## IrSi (iridium monosilicide) [Pnma], Cd dissolved, Δμ_i ≤ 0 and vacancy E_f ≥ 0 as the only bounds on the rich limits, no limits from other compounds
RPBE on r2SCAN geometries results
remark: the same calculation in r2SCAN missed its lab check; this route is in doubt
equilibrium activation energy for diffusion by the Si vacancy mechanism, relative to its most stable site (Ir-rich limit): 2.78 eV
equilibrium E_a for Si-vacancy-assisted diffusion from the ground-state site, Si-rich: 6.42 eV

## TiSi2 (titanium disilicide) [Fddd], Cd dissolved, Δμ_i ≤ 0 and vacancy E_f ≥ 0 as the only bounds on the rich limits, no limits from other compounds
RPBE on r2SCAN geometries results
remark: the same calculation in r2SCAN missed its lab check
equilibrium activation energy for diffusion by the Si vacancy mechanism, relative to its most stable site (Ti-rich limit): 2.02 eV
equilibrium E_a for Si-vacancy-assisted diffusion from the ground-state site, Si-rich: 2.79 eV

## NiSi2 (nickel disilicide) [Fm-3m], Pd dissolved, Δμ_i ≤ 0 and vacancy E_f ≥ 0 as the only bounds on the rich limits, no limits from other compounds
DFT (r2SCAN) results
remark: this method missed its lab check; may not be converged with the cell's size; this route is in doubt
equilibrium activation energy for diffusion by the Si vacancy mechanism, relative to its most stable site (Ni-rich limit): 2.03 eV
equilibrium E_a for Si-vacancy-assisted diffusion from the ground-state site, Si-rich: 2.20 eV